lutetium rhodium zinc nitride Lu₃RhZn₂N (space group Fd3̄m, #227)
functional: PBEsol
modulus of elasticity in shear: 57 GPa
Young's modulus: 148 GPa

Ag3SF (space group P-1)
functional: r2SCAN+rVV10
modulus of elasticity in shear: 11 GPa
Young's modulus: 32 GPa

sodium orthoniobate (Na₃NbO₄) (space group I4̄3m, #217)
functional: r²SCAN
modulus of elasticity in shear: 52 GPa
Young's modulus: 126 GPa

carbon dioxide (CO₂) (space group Pa3̄, #205)
functional: r²SCAN
modulus of elasticity in shear: 4 GPa
Young's modulus: 11 GPa
experiment: Young's modulus = 13.12 GPa (solid, 80 K)

Mg9In14GeS32 (space group R3m)
functional: r²SCAN
modulus of elasticity in shear: 27 GPa
Young's modulus: 72 GPa

magnesium zinc beryllium sulfide MgZn₂BeS₄ (space group Pc, #7)
functional: r²SCAN
modulus of elasticity in shear: 35 GPa
Young's modulus: 91 GPa

AsHg₃O₅ (space group P2₁/c, #14)
functional: r²SCAN
modulus of elasticity in shear: 16 GPa
Young's modulus: 43 GPa

Ra5Hg3Sb (space group Cmcm)
functional: r2SCAN+D4
modulus of elasticity in shear: 11 GPa
Young's modulus: 28 GPa

AsInS₄ (space group I4̄, #82)
functional: r2SCAN+rVV10
modulus of elasticity in shear: 12 GPa
Young's modulus: 31 GPa

ordered Mg₀.₅Hg₀.₅Te (space group P4̄m2, #115)
functional: r2SCAN+rVV10
modulus of elasticity in shear: 13 GPa
Young's modulus: 35 GPa

sodium palladium silicide NaPd₂Si₂ (space group I4/mmm, #139)
functional: r²SCAN
modulus of elasticity in shear: 28 GPa
Young's modulus: 76 GPa

B₄C₃₆Sc₁₅Zr₂₁ (space group P4/mmm, #123)
functional: r²SCAN
modulus of elasticity in shear: 110 GPa
Young's modulus: 275 GPa

Y6O6(CN2)2Te (space group P-3m1)
functional: r²SCAN
modulus of elasticity in shear: 31 GPa
Young's modulus: 85 GPa

ordered Ga₁.₅Al₀.₅O₃ (space group R3, #146)
functional: r²SCAN
modulus of elasticity in shear: 116 GPa
Young's modulus: 299 GPa

CdHP₂ (space group C2/c, #15)
functional: r²SCAN
modulus of elasticity in shear: 27 GPa
Young's modulus: 67 GPa

zirconium technetium germanide ZrTc₄Ge₂ (space group Cmmm, #65)
functional: r²SCAN
modulus of elasticity in shear: 91 GPa
Young's modulus: 236 GPa

NiRhAl₂ intermetallic (space group Fm3̄m, #225)
functional: r2SCAN+rVV10
modulus of elasticity in shear: 42 GPa
Young's modulus: 117 GPa

GeTe₂Zn (space group P3m1, #156)
functional: r2SCAN+rVV10
modulus of elasticity in shear: 26 GPa
Young's modulus: 65 GPa

CLuOs₂Si (space group Cmcm, #63)
functional: r²SCAN
modulus of elasticity in shear: 87 GPa
Young's modulus: 232 GPa

lutetium scandium oxide Lu₃ScO₆ (space group R3̄, #148)
functional: r²SCAN
modulus of elasticity in shear: 78 GPa
Young's modulus: 203 GPa

Mn3Al2Ge3O12 (space group Ia-3d)
functional: r2SCAN+U
modulus of elasticity in shear: 82 GPa
Young's modulus: 209 GPa

GdAg16Al7B8O32 (space group I-4)
functional: r²SCAN
modulus of elasticity in shear: 35 GPa
Young's modulus: 98 GPa

barium niobium oxide Ba₂Nb₄O₇ (space group I4/mmm, #139)
functional: r²SCAN
modulus of elasticity in shear: 87 GPa
Young's modulus: 221 GPa

scandium indium oxide ScInO₃ (space group Ibca, #73)
functional: r²SCAN
modulus of elasticity in shear: 71 GPa
Young's modulus: 189 GPa